DFT results

bond cleavage in CH3OH* yielding CH3O* and H* on the (10-15) facet of Ru after preadsorption of 1.8 C5H4Et per nm² (supercell area of 1.69 nm²) was studied in optB88-vdW//rev-vdW-DF2 (remark: the same calculation in rev-vdW-DF2 missed its lab check on clean surfaces' barriers; any barrier to entering the layer is left out), where its energy of the transition state relative to the gas-phase reactant equals -0.28 eV.